Formula, Case, Functional, Remark, Result
free pair of neutral vanadium and zinc atoms, "lowest-energy state found, with respect to the isolated atoms", scalar-relativistic LDA, not checked against measurements, interatomic potential energy U(r) at r = 0.6 Å 610.2 eV; interatomic potential energy U(r) at r = 0.7 Å 348.4 eV; interatomic potential energy U(r) at r = 0.8 Å 212.0 eV; interatomic potential energy U(r) at r = 0.9 Å 132.9 eV; interatomic potential energy U(r) at r = 1 Å 84.09 eV; interatomic potential energy U(r) at r = 1.1 Å 53.24 eV
free pair of neutral potassium and tungsten atoms, "lowest-energy state found, with respect to the isolated atoms", scalar-relativistic Hartree-Fock, not checked against measurements, interatomic potential energy U(r) at r = 0.7 Å 614.6 eV; interatomic potential energy U(r) at r = 0.8 Å 375.2 eV; interatomic potential energy U(r) at r = 0.9 Å 234.9 eV
an isolated pair of neutral Si and Ga atoms, "lowest electronic state found, relative to the separate atoms", scalar-relativistic ωB97M-V, not checked against measurements, interatomic potential energy U(r) at r = 0.2 Å 8278.2 eV; interatomic potential energy U(r) at r = 0.25 Å 5187.7 eV; interatomic potential energy U(r) at r = 0.3 Å 3390.8 eV; interatomic potential energy U(r) at r = 0.35 Å 2286.0 eV; interatomic potential energy U(r) at r = 0.4 Å 1591.9 eV; interatomic potential energy U(r) at r = 0.45 Å 1147.6 eV
free pair of neutral oxygen and chlorine atoms, "lowest-energy state found, with respect to the isolated atoms", scalar-relativistic LDA, not checked against measurements, interatomic potential energy U(r) at r = 0.35 Å 901.4 eV; interatomic potential energy U(r) at r = 0.4 Å 645.5 eV; interatomic potential energy U(r) at r = 0.45 Å 479.5 eV; interatomic potential energy U(r) at r = 0.5 Å 367.2 eV; interatomic potential energy U(r) at r = 0.6 Å 221.1 eV; interatomic potential energy U(r) at r = 0.7 Å 123.5 eV
free pair of neutral oxygen and iridium atoms, "lowest-energy state found, with respect to the isolated atoms", scalar-relativistic Hartree-Fock, "not checked against measurements; lacks spin-orbit coupling, which matters here", interatomic potential energy U(r) at r = 1.4 Å 3.084 eV; interatomic potential energy U(r) at r = 1.5 Å 0.694 eV
free pair of neutral chlorine and potassium atoms, "lowest-energy state found, with respect to the isolated atoms", scalar-relativistic CCSD(T), not checked against measurements, interatomic potential energy U(r) at r = 1 Å 87.72 eV; interatomic potential energy U(r) at r = 1.1 Å 57.68 eV; interatomic potential energy U(r) at r = 1.2 Å 39.55 eV; interatomic potential energy U(r) at r = 1.3 Å 28.77 eV; interatomic potential energy U(r) at r = 1.4 Å 20.67 eV; interatomic potential energy U(r) at r = 1.5 Å 14.31 eV
an isolated pair of neutral Al and Fe atoms, "lowest electronic state found, relative to the separate atoms", scalar-relativistic MP2, "not checked against measurements; less sure, as one determinant describes the pair poorly", interatomic potential energy U(r) at r = 1.1 Å 34.45 eV; interatomic potential energy U(r) at r = 1.2 Å 21.46 eV; interatomic potential energy U(r) at r = 1.3 Å 13.52 eV; interatomic potential energy U(r) at r = 1.8 Å 1.448 eV
free pair of neutral aluminum and cesium atoms, "lowest-energy state found, with respect to the isolated atoms", scalar-relativistic ωB97M-V, not checked against measurements, interatomic potential energy U(r) at r = 0.6 Å 794.7 eV; interatomic potential energy U(r) at r = 0.7 Å 488.1 eV; interatomic potential energy U(r) at r = 0.8 Å 306.4 eV; interatomic potential energy U(r) at r = 0.9 Å 201.5 eV; interatomic potential energy U(r) at r = 1 Å 139.1 eV; interatomic potential energy U(r) at r = 1.1 Å 99.04 eV
free pair of neutral phosphorus and tungsten atoms, "lowest-energy state found, with respect to the isolated atoms", scalar-relativistic Hartree-Fock, not checked against measurements, interatomic potential energy U(r) at r = 0.25 Å 10305.7 eV; interatomic potential energy U(r) at r = 0.3 Å 6561.6 eV; interatomic potential energy U(r) at r = 0.35 Å 4393.7 eV; interatomic potential energy U(r) at r = 0.4 Å 3054.6 eV; interatomic potential energy U(r) at r = 0.45 Å 2167.9 eV; interatomic potential energy U(r) at r = 0.5 Å 1558.7 eV
free pair of neutral silicon and iron atoms, "lowest-energy state found, with respect to the isolated atoms", scalar-relativistic Hartree-Fock, not checked against measurements, interatomic potential energy U(r) at r = 0.5 Å 745.0 eV; interatomic potential energy U(r) at r = 0.6 Å 434.3 eV; interatomic potential energy U(r) at r = 0.7 Å 266.5 eV; interatomic potential energy U(r) at r = 0.8 Å 161.8 eV; interatomic potential energy U(r) at r = 0.9 Å 98.87 eV; interatomic potential energy U(r) at r = 1 Å 61.87 eV
"Sn–Sn pair (neutral atoms, isolated)", "lowest-energy state found, with respect to the isolated atoms", scalar-relativistic LDA, not checked against measurements, interatomic potential energy U(r) at r = 0.8 Å 700.6 eV; interatomic potential energy U(r) at r = 0.9 Å 446.2 eV; interatomic potential energy U(r) at r = 1 Å 282.5 eV; interatomic potential energy U(r) at r = 1.1 Å 178.2 eV; interatomic potential energy U(r) at r = 1.2 Å 112.7 eV; interatomic potential energy U(r) at r = 1.3 Å 71.65 eV
an isolated pair of neutral Ca and Ta atoms, "lowest electronic state found, relative to the separate atoms", scalar-relativistic Hartree-Fock, "not checked against measurements; lacks spin-orbit coupling, which matters here", interatomic potential energy U(r) at r = 1.6 Å 14.70 eV; interatomic potential energy U(r) at r = 1.8 Å 7.470 eV; interatomic potential energy U(r) at r = 2 Å 3.972 eV; interatomic potential energy U(r) at r = 2.2 Å 2.115 eV; interatomic potential energy U(r) at r = 2.4 Å 1.043 eV
free pair of neutral gallium and niobium atoms, "lowest-energy state found, with respect to the isolated atoms", scalar-relativistic r2SCAN, not checked against measurements, interatomic potential energy U(r) at r = 1.3 Å 38.48 eV; interatomic potential energy U(r) at r = 1.4 Å 25.14 eV; interatomic potential energy U(r) at r = 1.5 Å 16.14 eV; interatomic potential energy U(r) at r = 1.6 Å 10.09 eV; interatomic potential energy U(r) at r = 1.8 Å 3.481 eV; interatomic potential energy U(r) at r = 2 Å 0.249 eV
free pair of neutral beryllium and nitrogen atoms, "lowest-energy state found, with respect to the isolated atoms", scalar-relativistic Hartree-Fock, not checked against measurements, interatomic potential energy U(r) at r = 0.05 Å 5950.5 eV; interatomic potential energy U(r) at r = 0.07 Å 3833.2 eV; interatomic potential energy U(r) at r = 0.1 Å 2332.5 eV; interatomic potential energy U(r) at r = 0.125 Å 1670.7 eV; interatomic potential energy U(r) at r = 0.15 Å 1246.8 eV; interatomic potential energy U(r) at r = 0.2 Å 745.5 eV
free pair of neutral rubidium and gold atoms, "lowest-energy state found, with respect to the isolated atoms", scalar-relativistic ωB97M-V, not checked against measurements, interatomic potential energy U(r) at r = 1.4 Å 42.45 eV; interatomic potential energy U(r) at r = 1.5 Å 27.71 eV; interatomic potential energy U(r) at r = 1.6 Å 18.00 eV; interatomic potential energy U(r) at r = 1.8 Å 7.246 eV; interatomic potential energy U(r) at r = 2 Å 2.294 eV; interatomic potential energy U(r) at r = 2.2 Å -0.145 eV
an isolated pair of neutral P and Cu atoms, "lowest electronic state found, relative to the separate atoms", scalar-relativistic LDA, not checked against measurements, interatomic potential energy U(r) at r = 1.8 Å -2.607 eV; interatomic potential energy U(r) at r = 2 Å -3.217 eV
free pair of neutral beryllium and nickel atoms, "lowest-energy state found, with respect to the isolated atoms", scalar-relativistic CCSD(T), not checked against measurements, interatomic potential energy U(r) at r = 0.1 Å 8025.5 eV; interatomic potential energy U(r) at r = 0.125 Å 5603.8 eV; interatomic potential energy U(r) at r = 0.15 Å 4092.4 eV; interatomic potential energy U(r) at r = 0.2 Å 2349.5 eV; interatomic potential energy U(r) at r = 0.25 Å 1439.8 eV; interatomic potential energy U(r) at r = 0.3 Å 932.4 eV
free pair of neutral beryllium and potassium atoms, "lowest-energy state found, with respect to the isolated atoms", scalar-relativistic Hartree-Fock, not checked against measurements, interatomic potential energy U(r) at r = 0.07 Å 9815.5 eV; interatomic potential energy U(r) at r = 0.1 Å 5833.0 eV; interatomic potential energy U(r) at r = 0.125 Å 4118.9 eV; interatomic potential energy U(r) at r = 0.15 Å 3065.3 eV; interatomic potential energy U(r) at r = 0.2 Å 1877.8 eV; interatomic potential energy U(r) at r = 0.25 Å 1233.7 eV
free pair of neutral iron and rhenium atoms, "lowest-energy state found, with respect to the isolated atoms", scalar-relativistic Hartree-Fock, "not checked against measurements; lacks spin-orbit coupling, which matters here", interatomic potential energy U(r) at r = 1 Å 136.6 eV; interatomic potential energy U(r) at r = 1.1 Å 83.61 eV; interatomic potential energy U(r) at r = 1.2 Å 52.69 eV; interatomic potential energy U(r) at r = 1.3 Å 34.63 eV; interatomic potential energy U(r) at r = 1.4 Å 24.11 eV; interatomic potential energy U(r) at r = 1.5 Å 17.64 eV
free pair of neutral oxygen and thallium atoms, "lowest-energy state found, with respect to the isolated atoms", scalar-relativistic PBE0, not checked against measurements, interatomic potential energy U(r) at r = 0.2 Å 10151.3 eV; interatomic potential energy U(r) at r = 0.25 Å 6305.6 eV; interatomic potential energy U(r) at r = 0.3 Å 4077.9 eV; interatomic potential energy U(r) at r = 0.35 Å 2744.9 eV; interatomic potential energy U(r) at r = 0.4 Å 1921.5 eV; interatomic potential energy U(r) at r = 0.45 Å 1384.0 eV
free pair of neutral cesium and hafnium atoms, "lowest-energy state found, with respect to the isolated atoms", scalar-relativistic r2SCAN, not checked against measurements, interatomic potential energy U(r) at r = 0.9 Å 479.6 eV; interatomic potential energy U(r) at r = 1 Å 310.0 eV; interatomic potential energy U(r) at r = 1.1 Å 204.5 eV
free pair of neutral gallium and indium atoms, "lowest-energy state found, with respect to the isolated atoms", scalar-relativistic r2SCAN, not checked against measurements, interatomic potential energy U(r) at r = 1.3 Å 42.76 eV; interatomic potential energy U(r) at r = 1.4 Å 27.38 eV; interatomic potential energy U(r) at r = 1.5 Å 17.52 eV; interatomic potential energy U(r) at r = 1.6 Å 11.06 eV; interatomic potential energy U(r) at r = 1.8 Å 3.900 eV; interatomic potential energy U(r) at r = 2 Å 0.666 eV
an isolated pair of neutral Fe and Mo atoms, "lowest electronic state found, relative to the separate atoms", scalar-relativistic LDA, not checked against measurements, interatomic potential energy U(r) at r = 2 Å -3.345 eV
free pair of neutral platinum and mercury atoms, "lowest-energy state found, with respect to the isolated atoms", scalar-relativistic MP2, "not checked against measurements; lacks spin-orbit coupling, which matters here", interatomic potential energy U(r) at r = 1.2 Å 151.4 eV; interatomic potential energy U(r) at r = 1.3 Å 97.65 eV; interatomic potential energy U(r) at r = 1.4 Å 62.79 eV; interatomic potential energy U(r) at r = 1.5 Å 39.95 eV; interatomic potential energy U(r) at r = 1.6 Å 24.94 eV; interatomic potential energy U(r) at r = 1.8 Å 8.765 eV
free pair of neutral neon and nickel atoms, "lowest-energy state found, with respect to the isolated atoms", scalar-relativistic Hartree-Fock, not checked against measurements, interatomic potential energy U(r) at r = 1 Å 45.13 eV; interatomic potential energy U(r) at r = 1.1 Å 28.28 eV; interatomic potential energy U(r) at r = 1.2 Å 18.16 eV; interatomic potential energy U(r) at r = 1.3 Å 11.47 eV; interatomic potential energy U(r) at r = 1.4 Å 7.351 eV; interatomic potential energy U(r) at r = 1.5 Å 4.874 eV
free pair of neutral boron and technetium atoms, "lowest-energy state found, with respect to the isolated atoms", scalar-relativistic MP2, not checked against measurements, interatomic potential energy U(r) at r = 0.4 Å 868.4 eV; interatomic potential energy U(r) at r = 0.45 Å 625.7 eV; interatomic potential energy U(r) at r = 0.5 Å 462.2 eV; interatomic potential energy U(r) at r = 0.6 Å 265.9 eV; interatomic potential energy U(r) at r = 0.7 Å 156.6 eV; interatomic potential energy U(r) at r = 0.8 Å 91.76 eV
an isolated pair of neutral Sc and Br atoms, "lowest electronic state found, relative to the separate atoms", scalar-relativistic CCSD(T), not checked against measurements, interatomic potential energy U(r) at r = 0.6 Å 732.0 eV; interatomic potential energy U(r) at r = 0.7 Å 452.7 eV; interatomic potential energy U(r) at r = 0.8 Å 293.2 eV; interatomic potential energy U(r) at r = 0.9 Å 191.9 eV; interatomic potential energy U(r) at r = 1 Å 125.5 eV; interatomic potential energy U(r) at r = 1.2 Å 55.97 eV
free pair of neutral magnesium and scandium atoms, "lowest-energy state found, with respect to the isolated atoms", scalar-relativistic r2SCAN, not checked against measurements, interatomic potential energy U(r) at r = 0.15 Å 9021.6 eV; interatomic potential energy U(r) at r = 0.2 Å 5180.3 eV; interatomic potential energy U(r) at r = 0.25 Å 3248.5 eV; interatomic potential energy U(r) at r = 0.3 Å 2199.4 eV; interatomic potential energy U(r) at r = 0.35 Å 1578.5 eV; interatomic potential energy U(r) at r = 0.4 Å 1133.1 eV
free pair of neutral potassium and manganese atoms, "lowest-energy state found, with respect to the isolated atoms", scalar-relativistic LDA, not checked against measurements, interatomic potential energy U(r) at r = 0.2 Å 9040.7 eV; interatomic potential energy U(r) at r = 0.25 Å 5654.4 eV; interatomic potential energy U(r) at r = 0.3 Å 3689.3 eV; interatomic potential energy U(r) at r = 0.35 Å 2478.9 eV; interatomic potential energy U(r) at r = 0.4 Å 1720.1 eV; interatomic potential energy U(r) at r = 0.45 Å 1236.7 eV
free pair of neutral neon and chlorine atoms, "lowest-energy state found, with respect to the isolated atoms", scalar-relativistic PBE0, not checked against measurements, interatomic potential energy U(r) at r = 0.9 Å 56.75 eV; interatomic potential energy U(r) at r = 1 Å 36.68 eV; interatomic potential energy U(r) at r = 1.1 Å 24.77 eV; interatomic potential energy U(r) at r = 1.2 Å 17.37 eV; interatomic potential energy U(r) at r = 1.3 Å 12.41 eV; interatomic potential energy U(r) at r = 1.4 Å 8.824 eV
free pair of neutral yttrium and rhodium atoms, "lowest-energy state found, with respect to the isolated atoms", scalar-relativistic MP2, not checked against measurements, interatomic potential energy U(r) at r = 0.3 Å 10494.1 eV; interatomic potential energy U(r) at r = 0.45 Å 3551.2 eV; interatomic potential energy U(r) at r = 0.5 Å 2555.7 eV; interatomic potential energy U(r) at r = 0.7 Å 862.0 eV; interatomic potential energy U(r) at r = 0.8 Å 518.6 eV; interatomic potential energy U(r) at r = 0.9 Å 307.1 eV
an isolated pair of neutral Al and Cu atoms, "lowest electronic state found, relative to the separate atoms", scalar-relativistic CCSD(T), not checked against measurements, interatomic potential energy U(r) at r = 1.1 Å 33.75 eV; interatomic potential energy U(r) at r = 1.2 Å 21.42 eV; interatomic potential energy U(r) at r = 1.3 Å 13.70 eV; interatomic potential energy U(r) at r = 1.4 Å 8.395 eV; interatomic potential energy U(r) at r = 1.5 Å 4.824 eV; interatomic potential energy U(r) at r = 1.6 Å 2.362 eV